Task: estimate the PBEsol+D3(BJ) result for Al2PAs (space group Pmn21, orthorhombic).
Answer: incompressibility 84 GPa